Simulation summary

formula & symmetry & system & functional & average volume per atom [Å³/atom] \\
\hline
MoNbTi$_{2}$O$_{8}$ & C2/m & P = 4 GPa & SevenNet-l3i5 (machine-learned potential) & 11.4 \\